Compound  Symmetry  Case  Functional  Remark  Mean density of states in a window of roughly ±0.4 eV centred on E_F [states/eV per atom]
NiAu2Ga2  P3m1  -  HISS  -  0.298
Ca2MgZn4Al3  P-4m2  -  MS0  -  0.407
Ge3SiC  C2/m  -  DFT-r2SCAN  -  0.063
Y3PtGa3Sn2  P31m  -  DFT-PBEsol  -  0.463
D0c Pt3Al  -  Sb_{Pt} defect (site 1 of 2), 1-in-24 replacement  DFT-r2SCAN  -  0.376
Hf2AgCu  P4mm  neutral V_{Hf} defect (next to 4 Ag, 2 Cu and 8 Hf), 32-atom simulation cell  HSE03  -  0.503
Nb2W2S5Te3  Cm  P_{S} defect (site 2 of 5), 1-in-10 replacement  r2SCAN+D3(BJ)  doubtful: the cells may differ in a second way, such as a distortion that only some of them made, so their differences needn't come from the stated change  0.452
SrIr2B2  Fddd  C_{B} defect, 1-in-12 replacement  DFT-PBEsol  -  0.211
WAl3  Pmm2  Ta_{W} defect, 1-in-8 replacement  DFT-HSE06  -  0.252
Y2Hf3Zn2  R3m  Al_{Zn} defect (next to 4 Hf, 4 Y and 3 Zn), 1-in-8 replacement  DFT-r2SCAN  -  0.660
YSc3Cu4  P4/mmm  Nb_{Sc} defect (site 3 of 3), 1-in-12 replacement  optPBE-vdW  doubtful: the average over energy may be far from the value at the Fermi level itself, and can even change the other way  0.884
Pt3Ge  I4/mcm  -  DFT-PBEsol  -  0.366